DFT results

## unpassivated, adsorbate-free Si(001) surface, 2×1, reaction AsH2C(CH3)3(g) → AsHC(CH3)3* + H* (dissociative adsorption; AsHC(CH3)3 goes to the Si atom and H to the Ge atom) at the two atoms of one dimer (bare Si and bare Ge), surface cell area 2.36 nm²
r²SCAN+rVV10 results
length of the newly formed As-Si bond in the product: 2.38 Å
length of the newly formed H-Ge bond in the product: 1.53 Å